First-principles data

Formula & Symmetry & Functional & Calculated band gap [eV] \\
\hline
Ga5N3Se3 & Pmm2 & OFR2 & 0.00 \\